Q: What does r2SCAN meta-GGA give for Ni3Cu3Te in P3?
A: The density is 8.11 g/cm³, the energy above competing phases is 126 meV/atom, the cohesive energy is 3.92 eV/atom and the states at Fermi level is 0.63 per eV per atom.

Task: estimate the r2SCAN meta-GGA result for BaTa<sub>5</sub>Ni<sub>3</sub> in P4/nmm, tetragonal.
Answer: density 12.01 g/cm³, energy above competing phases 234 meV/atom, cohesive energy 6.20 eV/atom and states at Fermi level 0.72 per eV per atom